First-principles data

* SrCaSe2 (space group P4/nmm), Li on Sr's site: r2SCAN+rVV10 with HSE06 band edges (remark: further charges may be stable) number of unpaired spins in charge state 0 1, number of unpaired spins in charge state -1 0.00
* β-Ga2O3 (space group C2/m, no. 12), defect pair of germanium substituting for gallium and tin substituting for gallium: PBE0 (remark: at or just beyond a band edge in HSE06) transition level (+2/0) above E_v 4.69 eV, transition level (+2/0) below E_c 0.22 eV
* W2Bi2O9 (space group Pbcn, no. 60), lead substituting for bismuth: HSE06 hybrid DFT transition level (+1/-1) above E_v 1.11 eV, transition level (+1/-1) below E_c 2.46 eV
* Na3LiP2O7 (space group C2221), (010) surface, ending in Li over half a plane of Na and 2 O, from the bulk band edges: HSE06 hybrid DFT electron affinity -0.46 eV